## zirconium mononitride (No. 225), under a constant hydrostatic tension of 2 GPa, in tension along [100], other stresses relaxed, stress and strain counted from the hydrostatic state
r2SCAN meta-GGA results
remark: past the first instability in r2SCAN
true axial stress σt under 10% tensile strain: 27.8 GPa
true axial stress σt under 12.5% tensile strain: 28.5 GPa
true axial stress σt under 15% tensile strain: 27.7 GPa

## ruthenium metal (No. 225), under a constant hydrostatic tension of 2 GPa, in tension along [111], other stresses relaxed, stress and strain counted from the hydrostatic state
DFT (PBEsol) results
remark: past the first instability in r2SCAN
true axial stress σt under 20% tensile strain: 52.8 GPa
true axial stress σt under 22.5% tensile strain: 51.9 GPa
true axial stress σt under 25% tensile strain: 50.3 GPa

## stannous oxide (No. 129), litharge structure, in tension along [001], other stresses relaxed
r²SCAN+rVV10 results
true axial stress σt under 10% tensile strain: 1.85 GPa
true axial stress σt under 10.6% tensile strain: 1.89 GPa
true axial stress σt under 11.2% tensile strain: 1.92 GPa
true axial stress σt under 11.9% tensile strain: 1.94 GPa
true axial stress σt under 12.5% tensile strain: 1.96 GPa
true axial stress σt under 13.1% tensile strain: 1.96 GPa

## ruthenium monosilicide (No. 221), under a constant hydrostatic tension of 2 GPa, in tension along [111], other stresses relaxed, stress and strain counted from the hydrostatic state
RPBE results
remark: past the first instability in r2SCAN
true axial stress σt under 7.5% tensile strain: 11.0 GPa
true axial stress σt under 10% tensile strain: 13.3 GPa
true axial stress σt under 12.5% tensile strain: 14.9 GPa
true axial stress σt under 15% tensile strain: 16.0 GPa
true axial stress σt under 17.5% tensile strain: 16.6 GPa
true axial stress σt under 20% tensile strain: 17.0 GPa

## wolfram (No. 229), ordered alloy with Sb substituting for 1 of 16 W atoms, neutral W15Sb cell of symmetry Pm-3m, in tension along [100], other stresses relaxed
DFT (PBEsol) results
true axial stress σt under 13.9% tensile strain: 22.8 GPa
true axial stress σt under 15% tensile strain: 22.7 GPa
true axial stress σt under 16.2% tensile strain: 22.2 GPa
true axial stress σt under 17.5% tensile strain: 20.7 GPa

## zinc(II) oxide (No. 186), wurtzite structure, under a constant hydrostatic pressure of 8 GPa, in tension along [2-1-10], other stresses relaxed, stress and strain counted from the hydrostatic state
r2SCAN meta-GGA results
true axial stress σt under 1% tensile strain: 1.04 GPa
true axial stress σt under 2.5% tensile strain: 2.44 GPa
true axial stress σt under 5% tensile strain: 4.62 GPa
true axial stress σt under 7.5% tensile strain: 6.65 GPa
true axial stress σt under 10% tensile strain: 8.43 GPa
true axial stress σt under 12.5% tensile strain: 9.60 GPa

## trisilicon tetranitride (No. 159), α-Si3N4-type structure, in tension along [10-10], other stresses relaxed
RPBE results
true axial stress σt under 15% tensile strain: 45.1 GPa
true axial stress σt under 16.9% tensile strain: 47.2 GPa
true axial stress σt under 17.5% tensile strain: 47.1 GPa
true axial stress σt under 18.1% tensile strain: 46.8 GPa
true axial stress σt under 18.8% tensile strain: 39.5 GPa

## cadmium(II) selenide (No. 186), wurtzite structure, in tension along [10-10], other stresses relaxed
DFT (PBEsol) results
true axial stress σt under 1% tensile strain: 0.43 GPa
true axial stress σt under 2.5% tensile strain: 1.10 GPa
true axial stress σt under 5% tensile strain: 2.26 GPa
true axial stress σt under 7.5% tensile strain: 3.44 GPa
true axial stress σt under 10% tensile strain: 4.60 GPa
true axial stress σt under 12.5% tensile strain: 5.66 GPa

## AlAs (F-43m), in uniaxial strain normal to (100), lateral lattice held
r2SCAN meta-GGA results
true axial stress σt under 36% tensile strain: 24.8 GPa
true axial stress σt under 39% tensile strain: 24.7 GPa
true axial stress σt under 42% tensile strain: 24.4 GPa
true axial stress σt under 45% tensile strain: 23.8 GPa

## CdS (P63mc), wurtzite structure, in tension along [2-1-10], other stresses relaxed
RPBE results
true axial stress σt under 1% tensile strain: 0.48 GPa
true axial stress σt under 2.5% tensile strain: 1.16 GPa
true axial stress σt under 5% tensile strain: 2.26 GPa
true axial stress σt under 7.5% tensile strain: 3.24 GPa
true axial stress σt under 10% tensile strain: 4.10 GPa
true axial stress σt under 12.5% tensile strain: 4.84 GPa

## zirconium oxide (No. 137), tetragonal structure, in tension along [100], other stresses relaxed
RPBE results
remark: past the first instability in r2SCAN
true axial stress σt under 10% tensile strain: 8.01 GPa

## niobium trialuminide (No. 139), D022 structure, in tension along [101], other stresses relaxed
RPBE results
true axial stress σt under 15% tensile strain: 19.2 GPa
true axial stress σt under 16.5% tensile strain: 19.3 GPa
true axial stress σt under 17.5% tensile strain: 19.2 GPa
true axial stress σt under 18.8% tensile strain: 18.8 GPa
true axial stress σt under 20% tensile strain: 18.3 GPa

## GeTe (R3m), polar rhombohedral structure, in tension along [10-11], other stresses relaxed
r2SCAN meta-GGA results
true axial stress σt under 1% tensile strain: 0.29 GPa
true axial stress σt under 2.5% tensile strain: 0.66 GPa
true axial stress σt under 5% tensile strain: 1.05 GPa
true axial stress σt under 7.5% tensile strain: 1.30 GPa
true axial stress σt under 10% tensile strain: 1.51 GPa
true axial stress σt under 12.5% tensile strain: 1.63 GPa

## molybdenum (No. 229), ordered alloy with Fe substituting for 1 of 16 Mo atoms, neutral Mo15Fe cell of symmetry Pm-3m, in tension along [100], other stresses relaxed
RPBE results
true axial stress σt under 1% tensile strain: 3.28 GPa
true axial stress σt under 2.5% tensile strain: 7.79 GPa
true axial stress σt under 5% tensile strain: 14.3 GPa
true axial stress σt under 7.5% tensile strain: 19.6 GPa
true axial stress σt under 10% tensile strain: 23.1 GPa
true axial stress σt under 11.2% tensile strain: 24.0 GPa

## nickel monoaluminide (No. 221), under a constant hydrostatic tension of 2 GPa, in tension along [100], other stresses relaxed, stress and strain counted from the hydrostatic state
r2SCAN meta-GGA results
remark: past the first instability in r2SCAN
true axial stress σt under 55% tensile strain: 41.6 GPa
true axial stress σt under 57.5% tensile strain: 42.1 GPa
true axial stress σt under 60% tensile strain: 42.3 GPa
true axial stress σt under 62.5% tensile strain: 42.1 GPa
true axial stress σt under 65% tensile strain: 41.6 GPa
true axial stress σt under 67.5% tensile strain: 41.0 GPa